Computed values

| compound | symmetry | system | theory | remark | result | experiment |
|---|---|---|---|---|---|---|
| trigonal C2 Si1 Ti1 | P3m1 | under biaxial strain of -1.2% in the (0001) plane | PBE | doubtful | direction-averaged hole mass mh (harmonic mean) 0.854 m_0 | - |
| hexagonal indium niobium carbide InNbC₂ | P6₃mc | under biaxial strain of -1.5% in the (0001) plane | PBEsol | - | atomic volume 14.8 A^3/atom | - |
| InAlP2 | P3m1 | +1% biaxial strain in the (11-20) plane | PBEsol | - | atomic volume 23.1 A^3/atom | - |
| SnSiGe2O8 | P2/m | - | LDA | - | direction-averaged hole mass mh (harmonic mean) 1.434 m_0 | - |
| h-BN | - | ε_[1-100] = +1.5%, uniaxial | GFN1-xTB (tight binding) | - | calculated electronic band gap 3.30 eV | unstrained BN (hexagonal, P63/mmc): band gap = 6.4 eV (approximate) |
| monoclinic I2 O6 Zn1 | P2₁ | under biaxial strain of +0.75% in the (001) plane | r²SCAN | - | energy difference ΔE with respect to the unstrained lattice 0.147 meV atom⁻¹; mean in-plane stress (negative in compression) 0.469 GPa | - |
| orthorhombic As1 Ga1 In1 Sb1 | Pmm2 | - | PBE | - | atomic volume 29.7 A^3/atom | - |
| cubic B1 Ga1 K2 O4 | F-43m | pressurized to 2.5 GPa | PBEsol | - | atomic volume 13.2 A^3/atom | - |
| rhombohedral indium aluminum oxide InAlO₃ | R3 | under biaxial strain of +0.75% in the (0001) plane | HSE06@PBE | - | calculated smallest direct gap 4.080 eV | - |
| monoclinic mercury magnesium sulfide HgMgS₂ | Cm | - | PBE | - | mass per unit volume 4.816 g/cm³; avg. NN distance rNN 2.508 Å; cell length a 15.25 Å; b 4.151 Å; unit-cell parameter c 9.793 Å; interaxial angle β in the conventional cell 105.4 degrees | - |
| tetragonal vanadium niobium carbide V₄NbC₅ | I4/mmm | - | PBE | - | formation enthalpy -0.47 eV atom⁻¹ | - |
| tetragonal Ir₂Cu intermetallic | I4/mcm | - | rev-vdW-DF2 | - | D(E) averaged from about 0.2 eV below to about 0.2 eV above EF 1.372 states/eV per atom | - |